Simulation summary

[HSE06] SnCdNa2S4 (I-42m, no. 121): calculated E_gap = 2.63 eV